Within optB88-vdW//rev-vdW-DF2, CCHC(O)CCHC* → CCHC(C)O* + CHC* on Mo(110) (remark: the same calculation in rev-vdW-DF2 missed its lab check) is found to have an energy barrier for the surface reaction from the adsorbed initial state of 0.70 eV.

Within RPBE//rev-vdW-DF2, CH₃CH₂C(O)CHCHCHC* → CH₃CH₂C(O)CHCCHC* + H* on Ru(0001) is found to have an energy barrier for the surface reaction from the adsorbed initial state of 0.30 eV.